{"formula": "low-density a-InGaZnO4 (ρ = 4.75 g/cm³)", "case": "Ga atom (neighbours O at 1.84, 1.88 and 1.92 Å; H at 1.53 Å; nearest metal In at 2.99 Å; 1.53 Å from the defect) at an O vacancy holding one H (charge -1; as H on metal; the missing O was bonded to 1 In, 1 Ga and 1 Zn; nearest metals In at 2.0 Å, Zn at 2.0 Å, Ga at 2.0 Å, Ga at 3.0 Å and Zn at 3.7 Å)", "xc": "HSE06 on r²SCAN geometries", "remark": "such values missed their lab check; a learned potential made the glass; it may ionize in a larger cell; metals trap two of the electrons, and in HSE06 such forms are almost never as stable as charge +1", "⁷¹Ga QCC (C_Q) [MHz]": -31.3, "electric field gradient asymmetry parameter": 0.26}